DFT results

Compound & Space group & Case & Functional & Calculated band gap [eV] \\
\hline
LaFCl$_2$ & P6$_3$/mmc & - & HSE06+D3 & 6.03 \\
ReB2 & R-3m & +1.6% biaxial strain in the (10-10) plane, other dimensions held & BEEF-vdW & 0.00 \\